## orthorhombic CaLaAgS3 (space group Pnma)
r²SCAN results
density: 4.63 g/cm³
energy above competing phases: 61 meV/atom
cohesive energy: 4.81 eV/atom